Computed values

Task: estimate the r²SCAN, intrinsic part, bands filled at 300 K result for Ge5 La2 Ru3 (space group Ibam).
Answer: unconventional spin Hall conductivity (r²SCAN, spin polarisation along the spin flow) 115 ħ/e S/cm and spin Hall conductivity (r2SCAN) 106 ħ/e S/cm

Task: estimate the r²SCAN, intrinsic part, bands filled at 300 K result for beta-Mn-type W3Al2C.
Answer: unconventional spin Hall conductivity (r²SCAN, spin polarisation along the spin flow) 0 ħ/e S/cm and spin Hall conductivity (r2SCAN) -399 ħ/e S/cm

Q: What does r²SCAN, intrinsic part, bands filled at 300 K give for Ir1 Te2 (space group C2/m)?
A: The unconventional spin Hall conductivity (r²SCAN, spin polarisation along the spin flow) is 46 ħ/e S/cm and the spin Hall conductivity (r2SCAN) is 50 ħ/e S/cm.

Task: estimate the r²SCAN, intrinsic part, bands filled at 300 K result for rock-salt HfC (space group Fm-3m).
Answer: unconventional spin Hall conductivity (r²SCAN, spin polarisation along the spin flow) 0 ħ/e S/cm and spin Hall conductivity (r2SCAN) -450 ħ/e S/cm

Task: estimate the r²SCAN, intrinsic part, bands filled at 300 K result for PdAsS (space group P213).
Answer: unconventional spin Hall conductivity (r²SCAN, spin polarisation along the spin flow) 105 ħ/e S/cm and spin Hall conductivity (r2SCAN) -31 ħ/e S/cm

Q: What does r²SCAN, intrinsic part, bands filled at 300 K give for C1 Ru2 Si1 Y1 (space group Cmcm)?
A: The unconventional spin Hall conductivity (r²SCAN, spin polarisation along the spin flow) is 43 ħ/e S/cm and the spin Hall conductivity (r2SCAN) is 134 ħ/e S/cm.

Task: estimate the r²SCAN, intrinsic part, bands filled at 300 K result for Bi3O3S (space group R-3).
Answer: unconventional spin Hall conductivity (r²SCAN, spin polarisation along the spin flow) 328 ħ/e S/cm and spin Hall conductivity (r2SCAN) 54 ħ/e S/cm

Task: estimate the r²SCAN, intrinsic part, bands filled at 300 K result for Li4Th3Si4 (space group Immm).
Answer: unconventional spin Hall conductivity (r²SCAN, spin polarisation along the spin flow) 112 ħ/e S/cm and spin Hall conductivity (r2SCAN) -77 ħ/e S/cm